DFT results

DFT-r2SCAN gives an O atom (neighbours Ga at 1.92 Å (which has 4 O), Zn at 2.02 Å (4 O), Zn at 2.03 Å (3 O), Zn at 2.10 Å (5 O); 2.88 Å from the defect) at an O vacancy (charge +1; the missing O was bonded to 1 In and 3 Zn; nearest metals Zn at 1.7 Å, Zn at 1.9 Å, In at 2.1 Å, Zn at 2.5 Å and Ga at 3.6 Å) in a-In–Ga–Zn–O with cation ratio In:Ga:Zn = 1:1:4 (remark: a learned potential made the glass; it may ionize in a larger cell; this form is never the stable one in HSE06) a spin-up minus spin-down s-electron count in the atomic PAW sphere of 0.006 electrons and an on-site p spin magnetisation within the PAW radius of 0.039 electrons.

HSE06 on r²SCAN geometries gives an In atom (neighbours O at 2.05, 2.13, 2.14, 2.15 and 2.27 Å; nearest metal Ga at 2.99 Å; 3.97 Å from the defect) at an O vacancy holding one H (charge 0; as H on metal; the missing O was bonded to 2 In and 1 Zn; nearest metals In at 1.8 Å, In at 2.0 Å, In at 2.6 Å, Ga at 3.2 Å and Ga at 3.3 Å) in amorphous InGaZnO4 (cooled at 270 K/ps) (remark: a learned potential made the glass; this form is never the stable one in HSE06) a spin-up minus spin-down s-electron count in the atomic PAW sphere of 0.020 electrons, an on-site p spin magnetisation within the PAW radius of 0.025 electrons and an on-site d spin population (PAW sphere) of 0.012 electrons.